Computed values

Task: estimate the GGA-PBEsol result for Se substituting for P in HfZrAsP (space group P-6m2) (1 in 8).
Answer: electronic density of states near the Fermi level (within about 0.4 eV) 0.277 states/eV per atom

Q: What does r2SCAN-L give for a neutral carbon self-interstitial in ordered Hf₀.₅Zr₁.₅AlC (space group P3m1) (32-atom cell)?
A: The electronic density of states near the Fermi level (within about 0.4 eV) is 0.410 states/eV per atom.

Q: What does r2SCAN meta-GGA give for a neutral missing indium atom in Cu1 In1 Sn2 (space group P4/mmm) (32-atom cell)?
A: The electronic density of states near the Fermi level (within about 0.4 eV) is 0.380 states/eV per atom.

Task: estimate the DFT-LDA result for a neutral missing titanium atom (14-fold site) in N2 Ti4 Zn1 (space group Cmcm) (42-atom cell).
Answer: electronic density of states near the Fermi level (within about 0.4 eV) 0.547 states/eV per atom

Q: What does GGA-PBEsol give for a neutral missing tantalum atom in Ba3 O9 Sc1 Ta2 (space group P-3m1) (30-atom cell)?
A: The electronic density of states near the Fermi level (within about 0.4 eV) is 0.663 states/eV per atom.

Q: What does GGA-PBEsol give for Co1 Mn5 Ni4 (space group P4/m)?
A: The electronic density of states near the Fermi level (within about 0.4 eV) is 0.763 states/eV per atom, the spin polarisation of the electronic states near the Fermi level is -16.69 % and the largest local magnetic moment (spin contribution) is 3.446 μB.

Task: estimate the rev-vdW-DF2 result for Mo1 Ta7 (space group Cmmm).
Answer: electronic density of states near the Fermi level (within about 0.4 eV) 1.193 states/eV per atom

Task: estimate the r2SCAN meta-GGA result for Al substituting for As in a sheet of Co2AsTe2 (1 in 7).
Answer: electronic density of states near the Fermi level (within about 0.4 eV) 0.507 states/eV per atom

Task: estimate the GGA-PBEsol result for an indium dopant on a manganese site in Co2 Mn1 Sn1 (space group Fm-3m) (1 in 8).
Answer: electronic density of states near the Fermi level (within about 0.4 eV) 0.477 states/eV per atom, spin polarisation of the electronic states near the Fermi level 38.89 %, total spin magnetic moment of the cell 36.2 μB and largest local magnetic moment (spin contribution) 3.209 μB

Q: What does HSEsol give for AlB2-type MgB₂ (space group P6/mmm)?
A: The electronic density of states near the Fermi level (within about 0.4 eV) is 0.190 states/eV per atom.

Task: estimate the rev-vdW-DF2 result for a titanium dopant on a scandium site (next to 12 Al, 3 La and 1 Sc) in Al8 La1 Sc3 (space group Cm) (1 in 9).
Answer: electronic density of states near the Fermi level (within about 0.4 eV) 0.594 states/eV per atom

Q: What does HSE06 hybrid DFT give for a neutral missing palladium atom (10-fold site) in Pd5 Sb1 Ti1 (space group P4/mmm) (28-atom cell)?
A: The electronic density of states near the Fermi level (within about 0.4 eV) is 0.361 states/eV per atom.

Task: estimate the HSE12s result for a cobalt dopant on a nickel site (4-fold site) in Ca2 Ga1 Ni3 Si4 (space group C222) (1 in 9).
Answer: electronic density of states near the Fermi level (within about 0.4 eV) 0.313 states/eV per atom

Task: estimate the HSEsol result for a neutral Fe vacancy in CaFe2Si2 (space group I4/mmm) (25-atom cell).
Answer: electronic density of states near the Fermi level (within about 0.4 eV) 0.371 states/eV per atom, spin polarisation of the electronic states near the Fermi level 4.75 %, total spin magnetic moment of the cell 23.63 μB and largest local magnetic moment (spin contribution) 2.939 μB

Q: What does optB88-vdW give for Br substituting for B in Co20Al3B6 (space group Fm-3m) (1 in 6)?
A: The electronic density of states near the Fermi level (within about 0.4 eV) is 1.108 states/eV per atom, the spin polarisation of the electronic states near the Fermi level is -38.98 % and the largest local magnetic moment (spin contribution) is 1.162 μB.

Task: estimate the optB86b-vdW result for neutral aluminum on the yttrium site in Al3 Ir1 Pd2 Y3 (space group P31m) (27-atom cell).
Answer: electronic density of states near the Fermi level (within about 0.4 eV) 0.657 states/eV per atom

Q: What does HSE06 hybrid DFT give for Al1 Ta6 W5 (space group C2/m)?
A: The electronic density of states near the Fermi level (within about 0.4 eV) is 0.568 states/eV per atom.

Q: What does r2SCAN meta-GGA give for B1 Ir2 La1 Zn2 (space group P4/mmm)?
A: The electronic density of states near the Fermi level (within about 0.4 eV) is 0.266 states/eV per atom.

Task: estimate the HSE06 hybrid DFT result for Nb1 S8 Ta2 W1 (space group P3m1).
Answer: electronic density of states near the Fermi level (within about 0.4 eV) 0.429 states/eV per atom

Q: What does vdW-DF2 give for Cu2 Sc3 Zn1 (space group P-3m1)?
A: The electronic density of states near the Fermi level (within about 0.4 eV) is 0.964 states/eV per atom.

Q: What does TM give for Hf2 Se3 Ta1 Te3 (space group P3m1)?
A: The electronic density of states near the Fermi level (within about 0.4 eV) is 0.366 states/eV per atom.

Task: estimate the vdW-DF3-opt1 result for Ta2AlC MAX phase (space group P63/mmc).
Answer: electronic density of states near the Fermi level (within about 0.4 eV) 0.318 states/eV per atom

Q: What does GGA-PBEsol give for neutral magnesium on the zirconium site in Mg1 Sn1 Zr2 (space group I4/mmm) (36-atom cell)?
A: The electronic density of states near the Fermi level (within about 0.4 eV) is 0.682 states/eV per atom.

Task: estimate the GGA-PBEsol result for a nickel dopant on an iron site in Co3 Fe1 Sc2 (space group R-3m) (1 in 4).
Answer: electronic density of states near the Fermi level (within about 0.4 eV) 1.160 states/eV per atom, spin polarisation of the electronic states near the Fermi level -18.88 %, total spin magnetic moment of the cell 8.055 μB and largest local magnetic moment (spin contribution) 1.668 μB